DFT results

Compound  System  Functional  Remark  2D density of Al(film)···Pt(electrode) close contacts [per nm²]  Minimum distance between Al in the film and Pt in the electrode [Å]  Average Al–Pt contact length (Al in the film, Pt in the electrode) [Å]  2D density of N(film)···Pt(electrode) close contacts [per nm²]  Minimum distance between N in the film and Pt in the electrode [Å]  Average N–Pt contact length (N in the film, Pt in the electrode) [Å]
TiN/Al0.67Sc0.33N/TiN stack in short circuit ((0001)-oriented wurtzite film, Ti-terminated (111) electrodes)  8 cation planes thick, ordered alloy with zigzag chains of the rarer cation, rock-salt TiN strained to fit the film, abrupt single-domain model, with Pt in place of the metal of the electrode's first plane at its top interface, polarized toward the top interface, at the interface that the polarization points toward  r²SCAN+rVV10  not checked against measurements; the electrode is strained by up to 5.6%; an electrode reconstructed  14.5  2.40  2.71  3.6  2.41  2.41